{"formula": "FeNi4Ir", "sg": "Cmmm", "xc": "DFT-r2SCAN", "principal EFG component V_zz at the Ir site [×10²¹ V/m²]": -2.91, "η_Q(Ir)": 0.87, "magnitude of the Ir quadrupole coupling constant [MHz]": 57.5, "highest Ir NQR frequency [MHz]": 32.2}
{"formula": "Eu2AuGe3", "sg": "Fmmm", "xc": "r2SCAN+U", "Θ_CW [K]": -17}
{"formula": "monoclinic Ba₂GaGeN", "sg": "P2₁/m, No. 11", "case": "Ge antisite on the Ga site (Ge_Ga), growth conditions giving the lowest defect formation energy", "xc": "r2SCAN+rVV10 with HSE06 band edges", "remark": "further charges may be stable", "midgap formation energy [eV]": 0.12}
{"formula": "Pb₂ZrTiO₆(100) (I4mm) [perovskite (110)] on LaLuO₃(100) (Pnma)", "xc": "r2SCAN+rVV10 with HSE06 band edges", "remark": "this method missed its lab check", "conduction band offset of Pb₂ZrTiO₆ with respect to LaLuO₃ [eV]": -2.71}